hydroxylated anatase TiO2(001) surface (4.7 terminal OH/nm²), surface O atom (bonded to H and 2 Ti; 1.2 Å below the adsorbate-free surface's top heavy atom) beside reacted NF3 (split into NO (with O from the slab, with no bond to the surface) and 3 × F (on Ti)), at a coverage of 0.78/nm² by r2SCAN+rVV10 (remark: the real surface's full reconstruction is left out; other products may be lower) => O–H bond length 0.97 angstrom, distance from O to its nearest bonded Ti neighbour 1.90 angstrom, largest bond length d(O–Ti) 2.08 angstrom
a-InGaZnO4 with OH coverage of 6.9 nm⁻², O atom (in C2H6AlO; bonded to H and Al; accepting an H bond from O) of the adsorbed product of the step O-AlEt2* + H2O → O-AlEt(OH)* + C2H6 (earlier: AlEt3 monomer binds at O-H and loses Et as C2H6), at a coverage of 0.86/nm² by r2SCAN+rVV10 (remark: one small patch, and a learned potential made the glass; the surface is metastable, as it has a lower form; the product may have lower forms) => O–H bond length 0.96 angstrom, O–Al bond length 1.74 angstrom, H···A distance as acceptor A in O–H···A 1.78 angstrom, height h above the top non-H atom of the adsorbate-free slab -0.1 angstrom
hydroxylated hexagonal La2O3(0001) surface at a coverage of 10.0 OH nm⁻², O atom (in C4H13N2OTi; bonded to H and Ti; accepting an H bond from O) of the adsorbed product of the step O-Ti(NMe2)3* + H2O → O-Ti(NMe2)2(OH)* + HNMe2 (earlier: Ti(NMe2)4 binds at O-H and loses NMe2 as HNMe2), at a coverage of 0.83/nm² by r2SCAN+rVV10 (remark: one of several forms of this termination; the surface is metastable, as it has a lower form; the product may have lower forms) => O–H bond length 0.96 angstrom, O–Ti bond length 1.96 angstrom, H···A distance as acceptor A in O–H···A 1.87 angstrom, height h above the top non-H atom of the adsorbate-free slab 1.5 angstrom
hydroxylated α-Al2O3(0001), with 15.3 bridging OH per nm², surface O atom (bonded to H and 2 Al, and to Ga of the adsorbate; donating 2 H bonds to O; 0.1 Å above the adsorbate-free surface's top heavy atom) beside the adsorbed product of the step O-H* + GaEt3 → O-GaEt2* + C2H6, coverage 0.73 per nm² by r2SCAN+rVV10 (remark: the product may have lower forms) => O–H bond length 0.98 angstrom, distance from O to its nearest bonded Al neighbour 1.87 angstrom, largest bond length d(O–Al) 2.07 angstrom, surface–adsorbate O–Ga bond length 2.07 angstrom, min. donated HB length (H···O) 2.11 angstrom
pristine RuAl(110), O atom (bonded to H and C, and to Ru of the surface) of intact adsorbed phenol, at a coverage of 1.00/nm² by r2SCAN+rVV10 => O–H bond length 0.97 angstrom, O–C bond length 1.37 angstrom, O–Ru(surf) bond length 2.45 angstrom, height h above the top non-H atom of the adsorbate-free slab 2.3 angstrom
hydroxyl-terminated wurtzite ZnO(0001) with bridging OH at a surface density of 5.6 nm⁻², surface O atom (bonded to H and Zn, and to C of the adsorbate; donating an H bond to O; 0.7 Å above the adsorbate-free surface's top heavy atom) beside intact adsorbed C2H4, at a coverage of 0.92/nm² by r2SCAN+rVV10 (remark: the slab has an unscreened polarization field; a bond of the surface opens) => O–H bond length 1.04 angstrom, O–Zn bond length 2.03 angstrom, surface–adsorbate O–C bond length 1.45 angstrom, H···O hydrogen-bond length (as donor) 1.51 angstrom
bare monoclinic ZrO2(-111), surface O atom (bonded to H and 2 Zr; 0.1 Å above the adsorbate-free surface's top heavy atom) beside reacted SiMe3(OH) (split into C3H9OSi (on Zr) and H (on O)), coverage 0.75 per nm² by r2SCAN+rVV10 (remark: other products may be lower) => O–H bond length 0.97 angstrom, distance from O to its nearest bonded Zr neighbour 2.17 angstrom, largest bond length d(O–Zr) 2.23 angstrom
α-cristobalite SiO2 (101) with silanol number α_OH = 4.9 nm⁻² (single silanols), surface O atom (bonded to H and Si, and to Zn of the adsorbate; donating an H bond to O; level with the adsorbate-free surface's top heavy atom) beside the adsorbed product of the step O-ZnMe* + O3 → O-Zn(OOOMe)* (earlier: ZnMe2 binds at O-H and loses Me as CH4), at a coverage of 0.61/nm² by r2SCAN+rVV10 (remark: the product may have lower forms) => O–H bond length 0.97 angstrom, O–Si bond length 1.66 angstrom, surface–adsorbate O–Zn bond length 2.18 angstrom, H···O hydrogen-bond length (as donor) 2.29 angstrom
hydroxylated β-Ga2O3(010), with 5.8 terminal OH and 5.8 bridging OH per nm², O atom (in HO2; bonded to H and O) of the adsorbed product of the step OH* + H2O2 → OOH* + H2O, coverage 0.73 per nm² by r2SCAN+rVV10 (remark: the product may have lower forms) => O–H bond length 0.97 angstrom, interatomic distance between bonded O atoms 1.46 angstrom, height h above the top non-H atom of the adsorbate-free slab 0.2 angstrom